Computed values

At the r2SCAN meta-GGA level, ScTa(PO$_{4}$)$_{2}$(SO$_{4}$) (Cc, No. 9) shows a field gradient Vzz (Sc) of 4.69 ×10²¹ V/m², a field gradient's asymmetry (Sc) of 0.19, a quadrupole coupling size (Sc) of 24.9 MHz, a highest NQR line (Sc) of 5.32 MHz, a field gradient Vzz (Ta) of -19.4 ×10²¹ V/m² and a field gradient's asymmetry (Ta) of 0.45. At the r2SCAN+rVV10 level, UPo$_{3}$ (P2$_{1}$/m, No. 11) shows a cohesive energy of 3.84 eV/atom, a density of 9.87 g/cm³ and a formation energy with spin-orbit coupling of -0.441 eV/atom. According to r2SCAN+U, Li3Mn2Cl7 (Cmc21) has a volume of 20 Å³ per atom. According to r2SCAN meta-GGA, Ag2ZnAlS4 (I-4, no. 82) has a quadrupole coupling size (Al) of 0.361 MHz, a highest NQR line (Al) of 0.108 MHz, a field gradient Vzz (S) of -1.90 ×10²¹ V/m², a field gradient's asymmetry (S) of 0.73, a quadrupole coupling size (S) of 3.19 MHz and a highest NQR line (S) of 1.73 MHz. According to r2SCAN meta-GGA, Sr$_{2}$Ga$_{2}$Sn$_{3}$ (C2/m, No. 12) has a nearest neighbours (Ga–Ga) of 2.60 Å, a nearest neighbours (Ga–Sn) of 2.78 Å and a nearest neighbours (Sr–Ga) of 3.35 Å. At the r2SCAN with spin–orbit coupling level, Na4(SeO4)2·3H2O (Fdd2) shows a valence spin splitting of 2 meV and a conduction spin splitting of 0.00 meV. According to r2SCAN meta-GGA, WMoC$_{2}$ (Imm2, No. 44) has a permittivity at 633 nm (ε1) of 14 and a permittivity at 633 nm (ε2) of 20. At the r2SCAN meta-GGA level, K$_{4}$Ca(CN$_{2}$)$_{3}$ (Im-3m, No. 229) shows a nearest neighbours (C–N) of 1.24 Å, a nearest neighbours (Ca–N) of 2.58 Å and a nearest neighbours (K–N) of 2.78 Å.